At the optB88-vdW//rev-vdW-DF2 level, bond scission in HCOOH* to give HCO* and OH* on Mo(110) with a pre-existing CH2CHCHCH2 adlayer of density 1.8 nm⁻² (surface cell area 1.12 nm²) (remark: not checked against measurements; the layer has a lower arrangement that the search missed) shows a reaction energy (each species adsorbed separately) of -1.47 eV.
According to ωB97M-V//r2SCAN+rVV10, the reaction AsH3(g) + CH3* → AsH2* + CH4(g) (exchange with a surface group; the molecule's H atom bonds to the surface group's C atom, and the rest of the molecule stays on the surface) at a surface Al atom on otherwise clean AlAs(110) surface (H bonded to a neighbouring As, A = 1.36 nm² per cell) (remark: not checked against measurements) has a reaction energy (from the separated reactants to the separated products) of -0.73 eV and a reaction energy (from the separated reactants to the adsorbed products, before desorption) of -1.05 eV.
At the HSE06-D3(BJ)//r2SCAN+rVV10 level, the reaction SiH2(NEt2)2 → SiH2(NEt2)* + NEt2* (dissociative adsorption) on bare β-Si3N4(0001) (1.50 nm² supercell) (remark: not checked against measurements) shows a reaction energy (from the separated reactants to the product, at the best site found) of -4.99 eV.
According to PBE0-D3(BJ) on r2SCAN+rVV10 geometries, the reaction In-O + H2 → In-H + H-O of one molecule with one In-O bond in In2O3 (amorphous) (averaged over 3 representative bonds) (remark: the same calculation in r2SCAN+rVV10 missed its lab check on reaction energies; a learned potential made the glass; the search is unsure in glasses with a metal; reducing the cations instead may be far more favourable) has a reaction energy (from the free gas and the empty glass, negative if favourable) of 1.00 eV.
At the r2SCAN+rVV10 level, the reaction Si-CH3 + HBr → Si-Br + CH4 of one molecule with one Si-CH3 bond in porous OSG (SiCOH) network of composition Si27C18O45H54 with three Si atoms for every two methyl groups (averaged over 3 representative bonds) (remark: this method missed its lab check on reaction energies; the glass is a bond-switching model) shows a reaction energy (from the free gas and the empty glass, with the by-product removed to the gas, negative if favourable) of -0.99 eV.
According to optB88-vdW//rev-vdW-DF2, the surface reaction CH3OH_ads → CH3_ads + OH_ads on Mo5Si3(110), Si termination (remark: not checked against measurements) has a reaction energy (each species adsorbed separately) of -1.45 eV.
According to HSE06-D3(BJ)//r2SCAN+rVV10, the reaction O-H* + O-SnMe(NMe2)2* → (O)2SnMe(NMe2)* + HNMe2 (later ligand exchange; following O-H* + SnMe(NMe2)3 → O-SnMe(NMe2)2* + HNMe2; the grafted Sn is bonded to one O and one OH of the surface) on hydroxylated rutile SnO2(110) with 4.7 terminal and 4.7 bridging OH groups per nm² (1.29 nm² surface cell) (remark: not checked against measurements; other bonds change too; sensitive to the slab's thickness) has a reaction energy (to the separated products) of 0.74 eV, a reaction energy (to the adsorbed products, before desorption) of -0.03 eV and a desorption energy of the gaseous product of 0.78 eV.
According to r2SCAN+rVV10//rev-vdW-DF2, the splitting of the cyclic adsorbate CH2CHCHCHCHCH into adsorbed C6H6 and one hydrogen adatom on the (111) face of platinum (remark: not checked against measurements) has a reaction energy (each species adsorbed separately) of -0.52 eV.
According to rev-vdW-DF2, the reaction Ru(PF3)3* → Ru(PF3)2* + PF3* on Al/Ru-terminated RuAl(110) (remark: this method puts whole depositions too far uphill; a pose with a barely broken bond is lower) has a reaction energy (each species adsorbed separately) of -0.62 eV.
At the r2SCAN+rVV10 level, the reaction I* + H* → HI(g) (recombinative desorption) at facing atoms of two dimer rows (Ge-I and Ge-H) on otherwise clean Si(001)-2×1 (2.36 nm² cell) (remark: not checked against measurements; a state with two lone dangling bonds may have a lower, spin-polarized form) shows a reaction energy (to the separated products) of 2.14 eV.
At the optB88-vdW//rev-vdW-DF2 level, the reaction CH3OH* → CH3* + OH* on Si/Ti-terminated C54-TiSi2(131) (axes a < b < c) (remark: not checked against measurements) shows a reaction energy (each species adsorbed separately) of -1.28 eV.
At the rev-vdW-DF2 level, the reaction IrCp(CO)2* → Ir(CO)2* + (Cp)* on Ir(100) (remark: this method puts whole depositions too far uphill; an adsorbate's ring lies on the surface, and has nearly left its metal) shows a reaction energy (each species adsorbed separately) of -0.64 eV.
At the optB88-vdW//rev-vdW-DF2 level, the reaction CHCNH* → CHCN* + H* on Al/Cu-terminated θ-CuAl2(101) (remark: not checked against measurements) shows a reaction energy (each species adsorbed separately) of -0.29 eV.
At the optB88-vdW//rev-vdW-DF2 level, the reaction BCl2* → BCl* + Cl* on Rh(100) (remark: not checked against measurements) shows a reaction energy (each species adsorbed separately) of -1.14 eV.
According to RPBE//rev-vdW-DF2, SiCl3I* → SiCl3* + I* on Co/Si-terminated CoSi2(110) (remark: not checked against measurements) has a reaction energy (each species adsorbed separately) of -0.85 eV.
According to RPBE//rev-vdW-DF2, dissociation of adsorbed COH into CO* and H* on Al-terminated NiAl(100) (remark: not checked against measurements) has a reaction energy (each species adsorbed separately) of -0.93 eV.